formula  symmetry  functional  transverse sound velocity v_t of the polycrystalline aggregate [km s⁻¹]  Debye temperature from elastic wave velocities [K]
Mn4CuAl5  P4/mmm  r²SCAN  3.936  546.2